Simulation summary

[harmonic transition-state theory on optB88-vdW//rev-vdW-DF2] reaction Ru(cymene)(chd)* → Ru(cyclo[C(CH(CH2)(CH3))CHCHC(CH3)CHCH])(chd)* + H* on Ru(10-15) precovered with 11.8 H per nm², 1.69 nm² cell, chd: 1,3-cyclohexadiene, cymene: p-cymene (remark: the same calculation in rev-vdW-DF2 missed its lab check on clean surfaces' barriers; the barrier may be far too high, as the path may not begin at the reactant's lowest pose; may be too fast, as any rise to the separated fragments isn't counted): decadic logarithm of the reactive sticking coefficient at 300 °C in the absence of blocking by the layer = 0.0
[harmonic transition-state theory on RPBE//rev-vdW-DF2] reaction MoCp2Cl2* → Mo(cyclo[CCHCHCHCH])CpCl2* + H* on Mo(110) precovered with 3.4 C2H5 per nm², periodic surface cell of 1.75 square nanometres (remark: any barrier to entering the layer is left out; may be too fast, as any rise to the separated fragments isn't counted; further bonds break past the saddle): decadic logarithm of the reactive sticking coefficient at 300 °C in the absence of blocking by the layer = -7.7
[harmonic transition-state theory on optB88-vdW//rev-vdW-DF2] reaction RhCp(CO)2* → Rh(CO)2* + (Cp)* on Rh(211) precovered with 7.9 O per nm², periodic surface cell of 1.78 square nanometres (remark: the same calculation in rev-vdW-DF2 missed its lab check on clean surfaces' barriers; the layer rearranges into a higher form than its reference, and a lower one may exist; may be too fast, as any rise to the separated fragments isn't counted): decadic logarithm of the reactive sticking coefficient at 300 °C in the absence of blocking by the layer = 0.0
[harmonic transition-state theory on RPBE//rev-vdW-DF2] reaction chd* → cyclo[CH2CHCHCHCHCH]* + H* on Ir(111) precovered with 1.9 (EtCp) per nm², 1.61 nm² cell, chd: 1,3-cyclohexadiene (remark: any barrier to entering the layer is left out; may be too fast, as any rise to the separated fragments isn't counted): decadic logarithm of the reactive sticking coefficient at 300 °C in the absence of blocking by the layer = -7.8